Zr2HfYN (P4/mmm)
functional: DFT-r2SCAN
ρλ along the c-axis: 15.06 10⁻¹⁶ Ω m²

CuIn2Pt3 (P-3m1)
functional: DFT-PBEsol
ρλ along the c-axis: 13.08 10⁻¹⁶ Ω m²

hexagonal VB2
functional: OFR2
ρλ along the c-axis: 6.225 10⁻¹⁶ Ω m²

V2Ru (P-3m1), on the lattice of Ta2Ru
functional: DFT-r2SCAN
ρλ along the c-axis: 14.91 10⁻¹⁶ Ω m²

CdAg (R-3m)
functional: DFT-PBEsol
ρλ along the c-axis: 9.255 10⁻¹⁶ Ω m²

MoNbN (P4/nmm)
functional: DFT-PBEsol
ρλ along the c-axis: 46.37 10⁻¹⁶ Ω m²
Poisson's ratio (Voigt–Reuss–Hill average): 0.266
longitudinal sound velocity v_l (polycrystalline): 7.671 km/s
polycrystalline transverse sound velocity: 4.332 km/s
Debye characteristic temperature from elastic data: 623.6 K

LaZnSi (P4/nmm), on the lattice of LaZnAl
functional: DFT-r2SCAN
ρλ along the c-axis: 31.35 10⁻¹⁶ Ω m²

LaScIn (P4/nmm)
functional: DFT-r2SCAN
ρλ along the c-axis: 12.15 10⁻¹⁶ Ω m²

LaPd3Si (P4mm)
functional: DFT-r2SCAN
ρλ along the c-axis: 12.13 10⁻¹⁶ Ω m²

Cu2NiMo (P4mm)
functional: DFT-r2SCAN
ρλ along the c-axis: 15.20 10⁻¹⁶ Ω m²

Rh3PtCa2 (R-3m)
functional: DFT-r2SCAN
ρλ along the c-axis: 12.07 10⁻¹⁶ Ω m²

SnAuLa (P63/mmc)
functional: DFT-r2SCAN
ρλ along the c-axis: 263.1 10⁻¹⁶ Ω m²